First-principles data

[PET-MAD-S 1.6 (machine-learned potential)] MgPbS2 (No. 166) (remark: without LO-TO splitting): ω_max(Γ) = 266 cm^-1